Formula, Symmetry, Case, Theory, Remark, Result
strontium ruthenium oxide (SrRu2O6), P-31m, "Re_Ru center, substitution level 1/6", r2SCAN+rVV10, -, net spin magnetisation per cell 1 μB; max. atomic spin moment ms 1.546 μB
SrAu2P, I-4m2, -, BEEF-vdW, -, DOS near EF (about ±0.2 eV) 0.525 states/eV per atom; avg. Fermi velocity vF 3.635 10⁵ m/s; Hill-averaged shear modulus GH 11.28 GPa; Hill Young's modulus EH 31.86 GPa; elastic tensor component C11 128.1 GPa; elastic tensor component C12 26.08 GPa
Zr4CoPt intermetallic, I422, -, r2SCAN+rVV10, -, DOS near EF (about ±0.2 eV) 1.240 states/eV per atom
ordered PbSe0.5Te0.5, P2/m, "I_Se center (site 2 of 2), substitution level 1/6", rVV10, doubtful: it includes the strain energy of another functional's geometry, ΔE_sub 0.0 eV